First-principles data

Within r²SCAN, Ag3Zn2 [Fdd2] is found to have a N(EF) of 0.21 per eV per atom. Within r2SCAN+U, Mn-cordierite (Mn₂Al₄Si₅O₁₈) is found to have a bulk modulus divided by modulus of rigidity of 2.74, a vl of 8.66 km/s, a shear-wave speed cs of 4.29 km/s, an average elastic wave velocity vm of 4.81 km/s, a characteristic Debye temperature Θ of 597 K and a glass limit of κ_lat of 1.7 W/mK. Within r²SCAN, LaRu₂Ga₃ [No. 63] is found to have a N(EF) of 0.54 per eV per atom. CaMnN2 [Pnma] was studied in r²SCAN, where its enthalpy of formation equals -0.8 eV per atom. Cu₂AsS₃ [No. 36] was studied in r²SCAN, where its Drude plasma frequency equals 2.38 eV, its √⟨v_F²⟩ equals 2.76 ×10⁵ m/s, its ρ0λ product equals 25.2 ×10⁻¹⁶ Ω m², its minimum plasma energy ħω_p equals 1.87 eV, its largest principal value of ωp equals 3.02 eV and its figure of merit ρλ along the optimal transport axis equals 16.3 ×10⁻¹⁶ Ω m². Within r²SCAN, SmCo4B4 [P42/n] (remark: 4f moments left out) is found to have a d ln M/d ln V of 20.2 and an inverse volume compressibility of 204 GPa. Within r²SCAN, Y₂CoPt₃Ga₄ [No. 115] is found to have a mean atomic volume of 18 Å^3/atom. CsSrCrO₄ [No. 11] was studied in r2SCAN+U, where its Curie–Weiss temperature equals 2.1 K. YHfCo₄ [No. 216] was studied in r²SCAN, where its mean combined spin moment of each Co atom and the polarization it induces equals 0.94 μ_B. Ba₆Sr₁₂Ca [No. 148] was studied in r²SCAN, where its magnetic moment equals 0.0 μB per atom. BaLa₂VO₅ [No. 71] was studied in r2SCAN+U, where its mean Ba Bader volume equals 24.9 Å^3, its mean La Bader volume equals 18.6 Å^3, its mean V Bader volume equals 9.2 Å^3 and its mean O Bader volume equals 13.9 Å^3. NaFe₂Mo₃O₁₂ [No. 2] was studied in r2SCAN+U, where its electron effective mass me* at 9° from a equals 6.4 mₑ and its electron effective mass at 8° from the b axis equals 9.9 mₑ.